DFT results

We ran r²SCAN on a neutral native zinc interstitial in ordered Hg₀.₅Zn₀.₅Te in #1 (24-atom cell, from the pure elements) and found that its ΔEf is 0.61 eV.